First-principles data

Calculations on B1 CdS with r2SCAN+rVV10 yield a density ρ of 6.00 g/cc, a decomposition energy (negative if stable) of 38 meV/atom and an E_coh of 2.95 eV per atom. In experiments on CdS (P63mc), the cohesive energy is 128 kcal/mol, or 2.78 eV per atom. In experiments on CdS (greenockite, hexagonal, P63mc), the density is 4.82 g/cm³.
Calculations on Tl2TeCl6 [Fm-3m, no. 225] with r2SCAN+rVV10 yield a density ρ of 4.97 g/cc, a decomposition energy (negative if stable) of -45 meV/atom and an E_coh of 2.71 eV per atom.
Calculations on Ca4Bi2Se2S5 [R-3m, no. 166] with r2SCAN yield a density ρ of 4.47 g/cc and a decomposition energy (negative if stable) of 11 meV/atom.
Calculations on Tl2SnCl6 [Fm-3m, no. 225] with r2SCAN yield a density ρ of 4.88 g/cc and an E_coh of 2.94 eV per atom.
With r2SCAN+U, we obtain for CrV4O6 [C2/m, no. 12] a density ρ of 5.13 g/cc and a decomposition energy (negative if stable) of 19 meV/atom.
With r2SCAN, we obtain for ScMn6AlGe5 [P-6m2] a density ρ of 6.83 g/cc, a decomposition energy (negative if stable) of 22 meV/atom, an E_coh of 3.86 eV per atom and a density of states at the Fermi level of 0.37 per eV per atom.
Calculations on B2O3 [Pbcn, no. 60] (without spin polarization) with r2SCAN yield a density ρ of 3.09 g/cc and an E_coh of 6.70 eV per atom. As measured, B2O3 (amorphous) has a density of 1.843 g/cm³. As measured, B2O3 (phase not stated) has a cohesive energy of 3145.7 kJ/mol (298 K, enthalpy of atomisation at 298.15 K).
Calculations on K2NiP2 [Pnma, no. 62] with r2SCAN yield a density ρ of 2.71 g/cc, a decomposition energy (negative if stable) of 92 meV/atom and an E_coh of 3.12 eV per atom.